DFT (PBE) gives Hf2S6Zr (space group R-3, no. 148) (+0.75% equibiaxial strain in (0001)) a calculated band gap of 0.86 eV.